Fe1 Te2 W1 (P3m1, trigonal) was studied in r2SCAN+rVV10, where its Bader partial charge averaged over Fe sites equals -0.20 e, its Bader partial charge averaged over W sites equals 0.81 e and its Bader partial charge averaged over Te sites equals -0.31 e. Al1 Au4 Sr1 (Cmcm, orthorhombic) was studied in r²SCAN, where its Bader partial charge averaged over Sr sites equals 1.44 e, its Bader partial charge averaged over Au sites equals -0.83 e and its Bader partial charge averaged over Al sites equals 1.88 e. Within r²SCAN, Gd1 O9 Ta3 (P2<sub>1</sub>/m, monoclinic) is found to have a Bader partial charge averaged over Gd sites of 2.24 e, a Bader partial charge averaged over Ta sites of 3.05 e and a Bader partial charge averaged over O sites of -1.26 e. Ba3LuYS6 (R-3c) was studied in r2SCAN+rVV10, where its Bader partial charge averaged over Ba sites equals 1.49 e, its Bader partial charge averaged over Lu sites equals 1.92 e, its Bader partial charge averaged over Y sites equals 2.00 e and its Bader partial charge averaged over S sites equals -1.40 e. Within r²SCAN, Ge1 Pt1 Si1 Y1 (Cmcm, orthorhombic) is found to have a Bader partial charge averaged over Y sites of 1.76 e, a Bader partial charge averaged over Pt sites of -2.21 e, a Bader partial charge averaged over Ge sites of -0.68 e and a Bader partial charge averaged over Si sites of 1.13 e. Br6 In2 K1 Ti1 (P-1, triclinic) was studied in r2SCAN+U+rVV10, where its Bader partial charge averaged over K sites equals 0.85 e, its Bader partial charge averaged over In sites equals 0.74 e, its Bader partial charge averaged over Ti sites equals 1.81 e and its Bader partial charge averaged over Br sites equals -0.69 e. Within r2SCAN+rVV10, Ag1 Ca1 Sc1 Te3 (C2/m, monoclinic) is found to have a Bader partial charge averaged over Ag sites of 0.09 e, a Bader partial charge averaged over Ca sites of 1.49 e, a Bader partial charge averaged over Sc sites of 1.70 e and a Bader partial charge averaged over Te sites of -1.09 e. Cu5 Rh5 Sr2 (Pmmm, orthorhombic) was studied in r²SCAN, where its Bader partial charge averaged over Sr sites equals 1.38 e, its Bader partial charge averaged over Rh sites equals -0.50 e and its Bader partial charge averaged over Cu sites equals -0.05 e. SrPt2Ge (Pnma) was studied in r²SCAN, where its Bader partial charge averaged over Sr sites equals 1.40 e, its Bader partial charge averaged over Pt sites equals -0.84 e and its Bader partial charge averaged over Ge sites equals 0.28 e. Within r2SCAN+rVV10, Ba1 Lu2 Te4 (Pnma, orthorhombic) is found to have a Bader partial charge averaged over Ba sites of 1.41 e, a Bader partial charge averaged over Lu sites of 1.82 e and a Bader partial charge averaged over Te sites of -1.26 e. Within r²SCAN, Fe3 Ni2 (P4/mmm, tetragonal) is found to have a Bader partial charge averaged over Fe sites of 0.22 e and a Bader partial charge averaged over Ni sites of -0.32 e. Ba3 Mn2 O9 Pu1 (P-3m1, trigonal) was studied in r2SCAN+U, where its Bader partial charge averaged over Ba sites equals 1.57 e, its Bader partial charge averaged over Mn sites equals 1.93 e, its Bader partial charge averaged over Pu sites equals 2.44 e and its Bader partial charge averaged over O sites equals -1.23 e.